Calculated properties

LiNbO3-type ZnGeO3 (biaxially strained by +2% in the (10-10) plane) was studied in GLLB-SC, where its hole mass (harmonic mean over directions) equals 2.601 m_e.